Computed values

- platinum tin antimonide (Pt7SnSb2) [I4/mmm, No. 139]: r²SCAN volume-specific absorption cross-section σ_abs/V of a small sphere in H₂O (400–700 nm) 15 μm²/μm³, volume-specific absorption cross-section σ_abs/V of a small sphere in H₂O (700–1350 nm) 3.2 μm²/μm³
- Ag3GeSe2S2 [C2]: r²SCAN volume-specific absorption cross-section σ_abs/V of a small sphere in H₂O (400–700 nm) 7.0 μm²/μm³, volume-specific absorption cross-section σ_abs/V of a small sphere in H₂O (700–1350 nm) 15 μm²/μm³
- BaRu2Ge2B [P4/mmm]: r²SCAN volume-specific absorption cross-section σ_abs/V of a small sphere in H₂O (400–700 nm) 17 μm²/μm³, volume-specific absorption cross-section σ_abs/V of a small sphere in H₂O (700–1350 nm) 5.8 μm²/μm³
- HoMgIn [P-62m]: r²SCAN volume-specific absorption cross-section σ_abs/V of a small sphere in H₂O (400–700 nm) 15 μm²/μm³, volume-specific absorption cross-section σ_abs/V of a small sphere in H₂O (700–1350 nm) 3.3 μm²/μm³
- strontium calcium copper silicide (SrCaCuSi3) [Fmmm, No. 69]: r²SCAN volume-specific absorption cross-section σ_abs/V of a small sphere in H₂O (400–700 nm) 10 μm²/μm³, volume-specific absorption cross-section σ_abs/V of a small sphere in H₂O (700–1350 nm) 5.7 μm²/μm³
- La-Rh-Sn compound La3Rh4Sn13 [Pm-3n, No. 223]: r²SCAN volume-specific absorption cross-section σ_abs/V of a small sphere in H₂O (400–700 nm) 12 μm²/μm³, volume-specific absorption cross-section σ_abs/V of a small sphere in H₂O (700–1350 nm) 3.8 μm²/μm³
- La4ScMg3 [P4/mmm]: r²SCAN volume-specific absorption cross-section σ_abs/V of a small sphere in H₂O (400–700 nm) 19 μm²/μm³, volume-specific absorption cross-section σ_abs/V of a small sphere in H₂O (700–1350 nm) 5.1 μm²/μm³
- Co-Ir-Ga compound CoIr4Ga3 [I4/mmm, No. 139]: r²SCAN volume-specific absorption cross-section σ_abs/V of a small sphere in H₂O (400–700 nm) 11 μm²/μm³, volume-specific absorption cross-section σ_abs/V of a small sphere in H₂O (700–1350 nm) 5.4 μm²/μm³